Simulation summary

TiSn2Te2Se4 [C2/m] was studied in r2SCAN+rVV10 (remark: doubtful: it includes the strain energy of another functional's geometry), where its mixing energy relative to Sn2TiSe6 and Sn2TiTe6 in the P-31m structure equals 14.82 meV per atom.